Tb₄GeSi₃ [Pmm2] by r²SCAN -> modulus of rigidity (G) 67 GPa, E 162 GPa